DFT results

DFT-PBEsol run on an NbOI2-type monolayer of NbOBr2, at +2% biaxial strain, in a form with the cell's two metals shifted opposite ways, on the polar form's lattice (remark: not checked against measurements) finished: energy relative to the polar phase = 11.66 meV per 8-atom cell
r2SCAN+rVV10 run on short-circuited Pd(111)/Pca2_1-ZrO2(001)/Pd(111) heterostructure, 8 cation planes thick, fcc Pd strained to fit the film, abrupt single-domain model, polarization counted from cubic fluorite, at the interface that the polarization points toward (remark: not checked against measurements; the electrode is strained by up to 5.9%) finished: film–electrode spacing, measured from the outermost cations to the first electrode plane = 2.40 Å, vertical buckling in the electrode's terminating layer at the interface = 0.03 Å, areal Bader charge density of the nearer half of the electrode = -2.25 e/nm², mean QTAIM charge of the outermost O atoms in the film = -1.22 e, signed distance from the film's outermost cation plane to its outermost oxygen atom (outward positive) = 0.25 Å
r2SCAN+rVV10 run on methylated amorphous SiO2 (a model of SiOCH), with 2.8 Si-CH3 and 1.4 OH per nm², reaction O-H* + HBpin → O-B(pin)* + H2 (HBpin = pinacolborane), 1.45 nm² cell (remark: one patch of a glass that a learned potential made; the slab may have a lower form) finished: H-H separation at the saddle point (bond formed in the reaction) = 1.07 Å, dTS(B–O) of the bond formed in the reaction = 1.62 Å, dTS(O–H) of the bond cleaved in the reaction = 1.19 Å, dTS(B–H) of the bond cleaved in the reaction = 1.36 Å, minimum possible magnitude of the transition state's imaginary frequency = 1322 cm-1, zero-point energy correction to the transition-state energy relative to the separated reactants = -0.10 eV
scalar-relativistic MP2 run on isolated system of one neutral beryllium atom and one neutral boron atom, lowest electronic state obtained, classical binary collision, repulsive part of the potential only, energy in the centre-of-mass frame (remark: not checked against measurements) finished: momentum-transport cross section for collisions at 100 eV = 0.891 Å², momentum-transport cross section for collisions at 300 eV = 0.364 Å², momentum-transport cross section for collisions at 1000 eV = 0.115 Å², momentum-transport cross section for collisions at 3000 eV = 0.0299 Å²
PBEsol ΔSCF on r2SCAN+rVV10 geometries run on hydroxylated α-Al2O3(0001) surface with 15.3 bridging OH groups per nm², Si atom (bonded to 3 Cl and Si) of intact adsorbed Si2Cl6, adsorbate coverage of 0.73 per nm² (remark: its lab check passed, but had no case like this; partly dissociated, with a bond stretched by over 18%; a bond of the surface opens) finished: Si 2p3/2 XPS binding energy referred to the vacuum level of the surface before adsorption and calibrated to a single measured peak = 106.34 eV
rev-vdW-DF2 run on SiHN(C(CH3)(NCH(CH3)2))(CH(CH3)2)* → SiN(C(CH3)(NCH(CH3)2))(CH(CH3)2)* + H* on Cu(111) (remark: this method missed its lab check) finished: ETS − EIS, with the adsorbed reactant as initial state = 0.31 eV
HISS run on interstitial H in amorphous In-Ga-Zn-O with an In:Ga:Zn atomic ratio of 2:1:1 (remark: a learned potential made the glass; not checked against measurements; leaves out levels buried in the valence band; some of its traps are shallow in r2SCAN, and may ionise in a larger cell) finished: standard deviation over sites of the filled Kohn-Sham defect level (charge -1, as a hydroxyl beside two trapped electrons) = 0.53 eV
ωB97M(2)//PBE0-D3(BJ) run on gas-phase reaction Ag(NEt2) → Ag + NEt2 (remark: not checked against measurements) finished: enthalpy of bond dissociation at 298 K = 132.8 kJ mol⁻¹
rev-vdW-DF2 run on dissociation of adsorbed HCHO into CH2* and O* on Si-terminated NiSi2(111) (remark: this method missed its lab check) finished: ETS − EIS, with the adsorbed reactant as initial state = 1.02 eV, transition-state energy relative to the gas-phase reactant = -0.45 eV
r2SCAN+rVV10 run on free-standing (100) slab of polar orthorhombic (Pca21) HfO2 with 7 cation layers, polar axis along c, clean surfaces (remark: not checked against measurements; the k-mesh can miss a band edge) finished: two-surface average ionization energy (IE) = 7.67 eV, χ (mean of both faces) = 3.38 eV, calculated band gap Eg (counting any surface states) = 4.29 eV
B2GP-PLYP-D3(BJ)//ωB97X-D3(BJ) run on gas-phase dissociative ionization e⁻ + Ti(NEtMe) → Ti + NEtMe⁺ (rearranged) + 2 e⁻ (remark: not checked against measurements; a ground state's spin is unsure) finished: thermochemical onset at 0 K = 7.89 eV
ωB97M-V//r2SCAN+rVV10 run on SiH(NMe2)3 adsorbed on hydroxylated anatase TiO2(001), with 4.7 terminal OH per nm², adsorbed as the whole molecule, 0.78 per square nanometre (remark: not checked against measurements; the real surface's reconstruction is left out; at best metastable, as a reacted form is lower in r2SCAN+rVV10) finished: adsorption energy (negative if bound) = -1.09 eV
DFT (r2SCAN) run on cubic TaC, B interstitial defect, in the lowest-energy configuration along its migration path (remark: a rival form or path lies close; not checked against measurements) finished: relaxation volume = 7.6 Å³
DFT (r2SCAN) run on nonpolar Pbcn Hf0.5Zr0.5O2 with cation-site fractions of 12.5% W and 6.25% compensating vacancies, zero pressure, one Zr14Hf12W4O64 SQS (remark: not checked against measurements; the polar phase is strongly distorted) finished: energy above the polar orthorhombic phase (Pca2_1) = -11.0 meV per formula unit
r2SCAN+rVV10 run on free-standing (100) slab of polar orthorhombic (Pca21) Hf0.5Zr0.5O2 with 6 cation layers, polar along c, Hf and Zr ordered in alternate layers, after adsorption of 1 NH3 on each face of the 26 Å² cell (remark: not checked against measurements) finished: vertical distance from cation layer 1 to cation layer 2, counted from the surface with positive bound charge = 2.629 Å, vertical distance from cation layer 2 to cation layer 3, counted from the surface with positive bound charge = 2.634 Å, vertical distance from cation layer 3 to cation layer 4, counted from the surface with positive bound charge = 2.632 Å, vertical distance from cation layer 4 to cation layer 5, counted from the surface with positive bound charge = 2.636 Å, vertical distance from cation layer 5 to cation layer 6, counted from the surface with positive bound charge = 2.627 Å
r2SCAN on r2SCAN+rVV10 geometries run on non-crystalline InGaZnO4, reaction Ga-O + H2 → Ga-H + H-O of one molecule with one Ga-O bond, at one 1.89 Å bond of the attacked GaO5 unit, selected for low transition-state energy, the leaving O bound to 2 Ga and 1 Zn at 96° and 149° from the bond (remark: barely checked against measurements; a learned potential made the glass; other bonds change too; probably about 0.2 eV too low, to judge by coupled cluster on molecules; the search is unsure in glasses with a metal; reducing the cations instead may be far more favourable; includes the molecule's move from another atom, where it may react more easily; the attacked bond doesn't fully break) finished: Ea (from the molecule's lowest state next to the bond) = 0.12 eV
B2GP-PLYP-D3(BJ)//ωB97X-D3(BJ) run on the gas-phase dissociative electron attachment e⁻ + RhH(OAc)2 → Rh(OAc)2⁻ + H (remark: not checked against measurements) finished: thermochemical onset at 0 K = 0.83 eV
rev-vdW-DF2 run on fluorinated rutile SnO2(110), with 4.7 terminal F and 4.7 bridging F per nm², band of the skeletal bend at Sn bonded to two F and four O (mixed with the symmetric Sn-F stretch of F bonded to two Sn; 2 modes per cell), computational cell 1.3 nm² in area (remark: such values missed their lab check in r2SCAN+rVV10) finished: intensity-weighted harmonic frequency ΣI_iω_i/ΣI_i = 447 cm-1
LAK on r2SCAN geometries run on InAs (F-43m) at a substitutional Bi doping level of 5.6×10²⁰ cm⁻³ (As-site dopant fraction x = 3.12%), neutral dopants in a periodic supercell, lattice constants fixed at the undoped r2SCAN+rVV10 values, without SOC (remark: not checked against measurements) finished: conduction band velocity renormalization v/v_undoped at the nominal Fermi level for one electron per dopant (corrected for Brillouin-zone folding) = 1.01, spectral weight of the unfolded conduction band at the level corresponding to one electron per dopant = 97 %, bismuth admixture in the conduction band at the level reached if each dopant gave one electron = 1.2 %, fraction of the conduction band on the replaced host atom prior to doping, at the filling level for one electron per dopant = 1.2 %
B2GP-PLYP-D3(BJ)//ωB97X-D3(BJ) run on dissociative attachment process e + GaF3(CO) → F⁻ + GaF2(CO) in the gas phase (remark: not checked against measurements) finished: thermochemical onset at 0 K = 2.10 eV
rev-vdW-DF2 on r2SCAN+rVV10 geometries run on amorphous SiOₓ with x = 1.5 (modelled as Si44O66), reaction Si-O + H2O → Si-OH + H-O of one molecule with one Si-O bond, at one 1.63 Å bond picked as typical, with the attacked Si bonded to 4 O, and the leaving O to 2 Si at an angle of 156° to the bond (remark: the same calculation in r2SCAN+rVV10 missed its lab check on reaction energies; the glass is a bond-switching model) finished: E(product) − E(empty glass) − E(free molecule) = 0.46 eV
rev-vdW-DF2//r2SCAN+rVV10 run on ZrCl4 adsorbed on bare α-MoO3(010), coverage 0.77 per nm², intact (remark: not checked against measurements) finished: adsorption energy (negative if bound) = -0.45 eV
PBEsol ΔSCF on r2SCAN+rVV10 geometries run on clean (001) face of TiSi2 in the C54 structure, surface Ti atom (bonded to 8 Si, and to O of the adsorbate; level with the adsorbate-free surface's top heavy atom; one of 2 alike) beside intact adsorbed acetic acid, adsorbate coverage of 0.64 per nm² (remark: its lab check passed, but had no case like this; the thin slab distorts; the surface is metastable, as it has a lower form; its calibration, in a metal, may not carry over) finished: Ti 2p3/2 core-level binding energy relative to EF (calibrated against one experimental peak) = 453.87 eV
optB88-vdW//rev-vdW-DF2 run on NH2 adlayer on the Co/Si-terminated CoSi2(110) surface, slab area 1.21 × 10⁻¹⁴ cm² per cell (remark: not checked against measurements; the surface itself rearranges; at best metastable in rev-vdW-DF2) finished: integral formation energy per adsorbate at 14.0 nm⁻², NH3(g)/H2(g) references = -0.22 eV